MACE-MPA-0 (machine-learned potential) gives Si2Bi2O (I4/mmm, tetragonal) a frequency of the lowest Γ-point optical mode (negative values denote imaginary frequencies) of 18.32 cm^-1.
DFT-PBEsol gives ordered Mg0.375Cd0.625 (P3m1, trigonal) (+3% uniaxial strain along [1-100], other dimensions held) (remark: doubtful) an elastic strain energy of 3.316 meV atom⁻¹.
PBE0 predicts that Cd3SeTe2 (Cm) (Cm order with 39% unlike pairs) has a calculated E_gap of 2.0 eV.
DFT-PBE predicts that hexagonal close-packed iridium has a near-Fermi-level density of states (DOS, window half-width ≈ 0.2 eV) of 1.213 states/eV per atom, a mean Fermi velocity ⟨v_F⟩ of 5.457 10⁵ m/s, a G_Hill of 145.2 GPa, an E_Hill of 382.3 GPa, an elastic stiffness constant C11 of 598.0 GPa and an elastic stiffness constant C12 of 201.4 GPa. In the lab, Ir (Fm-3m) shows a shear modulus of 220 GPa (298 K). In the lab, Ir (fcc, Fm-3m) shows a Young's modulus of 515 GPa.
DFT (LDA) gives ZrSnSe4 (P2/m) a ΔH_f of -0.8 eV per atom.
RPBE predicts that LiCd2Ge (F-43m, cubic) has a near-Fermi-level density of states (DOS, window half-width ≈ 0.2 eV) of 0.412 states/eV per atom and a mean Fermi velocity ⟨v_F⟩ of 9.112 10⁵ m/s.
TPSS predicts that VTi3Si2Ge2 (Pmmm, orthorhombic) has a near-Fermi-level density of states (DOS, window half-width ≈ 0.2 eV) of 0.648 states/eV per atom.
DFT-PBE gives ordered Ba0.5Sr0.5HfO3 (P4/mmm, tetragonal) (remark: doubtful) a harmonic mean of the directional hole effective masses of 1.146 m₀.
DFT-PBE gives GeSi5C2 (Pmm2) a calculated E_gap of 0.0 eV.
DFT-PBE predicts that Ti2PbBaO6 (Imm2, orthorhombic) (-1.5% biaxial strain in the (001) plane, other dimensions held) (remark: doubtful) has an elastic strain energy of 6.109 meV atom⁻¹.
PET-OMat-S (machine-learned potential) predicts that PbCdCu2Te4 (I-42m, tetragonal) has a ΔH_f of -0.2 eV per atom.
DFT-PBE gives MoNbN2 (P-6m2, hexagonal) (at 5 GPa) a cell volume per atom of 10 Å³/atom.
DFT-PBEsol predicts that MgCdTe2 (P4/mmm) (-1.5% uniaxial strain along [001]) has a frequency of the lowest Γ-point optical mode (negative values denote imaginary frequencies) of 24.66 cm^-1.
vdW-DF2 predicts that B2 NiGa (Pm-3m) has a near-Fermi-level density of states (DOS, window half-width ≈ 0.2 eV) of 0.537 states/eV per atom and a mean Fermi velocity ⟨v_F⟩ of 5.969 10⁵ m/s.
DFT-PBE predicts that Fe3Sm3B2C3 (P63/mmc, hexagonal) has a cell volume per atom of 14 Å³/atom.
DFT-PBEsol gives TaWGeSi3 (Cm, monoclinic) a calculated E_gap of 0.0 eV.